Compound; System; Functional; Remark; Q_Bader of Mo (ground state) [e]; Bader charge of Mo with the core hole (hole charge included) [e]; Adsorbate Bader electron gain in the core-hole state (overstates charge transfer)
bare Mo(110); Mo atom (bonded to 4 N, and to 2 Mo of the surface) of intact adsorbed Mo(NtBu)2(NMe2)2, coverage 0.65 per nm²; r2SCAN on r2SCAN+rVV10 geometries; at best metastable, as a reacted form is lower; 1.23; 0.83; 1.16